- Rb2AgPdCl5 in P4/mmm: HSE volume 29.8 Å³/atom
- Cs3K9O4I4 in P4/mmm: r2SCAN+rVV10 theoretical density 3.45 g/cc, cohesive energy 2.81 eV atom⁻¹
- TlTe2 in P4/mmm: r2SCAN+rVV10 theoretical density 6.98 g/cc, cohesive energy 2.57 eV atom⁻¹, DOS at the Fermi level 0.322 per eV per atom
- CaAuSb in P63mc: r2SCAN with spin-orbit coupling E_inv (r2SCAN, negative for inverted bands) -0.75 eV
- SrAu2GeS4 in P-42_1c: r2SCAN+rVV10 magnetization M 0.00 Bohr magnetons per atom
- LuPd2B2C in I4/mmm: r²SCAN magnetization M 0.00 Bohr magnetons per atom
- NaSrAs in Pnma: HSE06+D3 calculated smallest direct band-gap energy Eg,dir 2.00 eV, theoretical density 4.06 g/cc, decomposition energy (negative if stable) 9 meV atom⁻¹
- Ba2PbZrO6 in R-3: r²SCAN ε_inf 4.78, lowest optical phonon frequency at Γ 17 cm⁻¹, max. Gamma-point phonon frequency (incl. LO/TO splitting) 734 cm⁻¹, average polar-mode frequency ⟨ω⟩ 143 cm⁻¹
- CsVI3 in Pm-3m: HSE calculated energy band gap 3.25 eV
- tetragonal ZrOS in P4/nmm, temperature: 300, carriers: holes, doping: 19: r2SCAN's bands with HSE06's correction to the gap (with spin-orbit coupling) calculated SOC-corrected band gap 1.61 eV
- Sc2Cd6SnC in R3m: r²SCAN fraction of incident solar radiation absorbed by a flat surface 21 %, LSPR quality factor −ε′/ε″ (λ = 532 nm) 1.07, R at 532 nm 78 %, visible light transmittance of a film 10 nm thick 19 %, reflectance difference between polarizations at 532 nm 12 points
- Rb3(N3)Br2 in C2/m: r²SCAN pressure derivative of the average refractive index (dn/dP) 26.84 10⁻³ per GPa, largest stress-optical coefficient 51.28 per TPa, maximum acousto-optical figure of merit n⁶p²/(ρv³) for longitudinal sound waves 22.17 10⁻¹⁵ s³/kg, maximum n⁷p²/(ρv) for Brillouin scattering 332.1 10⁻⁹ m² s/kg
- NaTaMoO6 in R3: r2SCAN with independent particles and G0W0's gap, at long wavelengths long-wavelength birefringence in the independent-particle approximation 0.114, long-wavelength refractive index (IPA) 2.21
- Ca4In3Si in Im-3m: r²SCAN theoretical density 4.11 g/cc, decomposition energy (negative if stable) 118 meV atom⁻¹, cohesive energy 3.00 eV atom⁻¹, DOS at the Fermi level 0.50 per eV per atom
- CuZnSn3P5 in P2_1: HSE calculated smallest direct band-gap energy Eg,dir 1.09 eV, calculated SOC-corrected band gap 1.08 eV
- Sc2TiPt3 in Cmmm: r²SCAN magnetization M 0.00 Bohr magnetons per atom
- LiSm3SiS7 in P63: r2SCAN+rVV10 volume 20.6 Å³/atom
- LaRu4Ir4Ga8 in I4/mmm, pair: Ir Ru: a learned potential, in random cells that it relaxed and DFT didn't MLIP ordering energy 16 meV atom⁻¹
- SrGa2As2O7 in R32: GW (G₀W₀@r2SCAN) calculated energy band gap 6.70 eV
- PbMo2O6 in P4/mmm: r²SCAN magnetization M 0.00 Bohr magnetons per atom
- Zn3SiO5 in P1: HSE volume 12.6 Å³/atom
- BaCuScTe3 in Cmcm: r2SCAN+rVV10 volume 29.0 Å³/atom
- GeAsH in P3m1: HSE06+D3 volume 19.0 Å³/atom
- LiB in P6_3/mmc: r2SCAN, harmonic minimum optical phonon frequency at q = 0 (r2SCAN, imaginary given as negative) 101 cm⁻¹, highest optical phonon frequency at the Gamma point calculated with r2SCAN without LO/TO splitting 1397 cm⁻¹, lowest cell-doubling phonon frequency (r2SCAN, negative if imaginary) 61 cm⁻¹, largest-magnitude imaginary frequency in the r2SCAN phonon spectrum (shown as negative, 0 if none) 0 cm⁻¹, maximum phonon frequency (r2SCAN) 1442 cm⁻¹, mean vibrational frequency from the r²SCAN functional 460 cm⁻¹
- MgGa2As2Se4 in P-3m1: optB86b-vdW formation energy from the elements -0.57 eV atom⁻¹
- Ca3Tb2Si3O12 in Ia-3d: r²SCAN low-frequency dielectric constant 12.6
- Mg2CdP2 in P-3m1: r2SCAN, averaged at 300 K average hole effective mass 0.58 m₀
- TlCuO in Cmcm: r²SCAN electron effective mass 0.18 m₀
- padmaite (BiPdSe): r2SCAN+rVV10 magnetization M 0.00 Bohr magnetons per atom
- Ag4PbSI4 in P6_3mc: r²SCAN theoretical density 5.77 g/cc, decomposition energy (negative if stable) 33 meV atom⁻¹, cohesive energy 2.58 eV atom⁻¹
- Mg2Hg2Zn in P4/m: r²SCAN volume 19.6 Å³/atom
- SrIrGe3 in I4mm: r²SCAN formation energy from the elements -0.58 eV atom⁻¹